{"compound": "Ba2LaRuO6", "space_group": "R-3", "system": "Y substituting for La, 1 in 4", "method": "optPBE-vdW", "remark": "not the ground state; doubtful: it includes the strain energy of another functional's geometry", "substitution energy [eV]": -0.07}
{"compound": "tetragonal Sr₂MgIr₃Sb₄", "space_group": "P4̄m2, #115", "system": "neutral Sb on the Ir site (Sb_Ir) (4-fold site), 30-atom supercell, elemental reference states", "method": "r2SCAN+SOC", "remark": "doubtful: it includes the strain energy of another functional's geometry", "defect formation energy [eV]": 0.22}